compound & space group & system & theory & result & experiment \\
\hline
HfTi4N5 & Immm & (010) surface, 6.4 Å film & r2SCAN & electron work function 2.59 eV & - \\
NiZnAs & #129 & - & PBEsol & bulk modulus B 120 GPa & - \\
L12 ZnPt3 & #221 & - & r2SCAN & lattice constant a 3.895 Å; calculated density 18.28 g/cc; average distance from each atom to its closest neighbor 2.754 Å; average distance from Zn to its 12 nearest neighbors 2.754 Å & a = 3.89 Å (L1_2, stable below about 800 C) \\
Ga5PAs2Sb2(100) surface & #119 & 8.2 Å thick layer & r2SCAN & electron affinity χ 4.05 eV & - \\
Co3Si(100) surface & #59 & 7.9 Å thick layer & r2SCAN & N(E) within ~0.2 eV of EF 0.569 states/eV per atom; electron spin polarization in an energy window around EF -45.80 %; maximum site-projected spin moment 1.723 μB & - \\
Sn8Bi2As3P & #6 & - & PBEsol & cell volume per atom 26.1 A^3/atom & - \\
ScInN2 & Pmma & - & HSE06 & computed minimum vertical band gap 1.946 eV & - \\
Y3Sc2InN6(100) surface & #12 & 5.0 Å thick layer & HSE06 & electron affinity χ 2.89 eV & - \\